With DFT (r2SCAN), we obtain for Ar at the Σ7 (21-30)[0001] symmetric tilt grain boundary in hcp Ru (substituting for Ru 1.1 Å from the boundary plane, one solute atom per 0.61 nm²) (remark: this method missed its lab check) a dopant or impurity segregation energy, bulk Ru substitutional site as zero (negative if trapped) of -2.52 eV.